BeGe2P2 (space group I41/amd) by r²SCAN+rVV10 => net magnetic moment 0.00 μB/atom
Al2Ge2O7(010) slab (space group P-1) by r2SCAN => surface energy 1.21 J/m2
C5Ca2Co5Y3 (space group Pmmm) by r2SCAN => volume 15.6 Å³/atom
CuO (space group Pbam) by r²SCAN+U => density 6.37 g/cm³, energy above competing phases 32 meV/atom; vs experiment: CuO (tenorite, C2/c): density = 6.4 g/cm³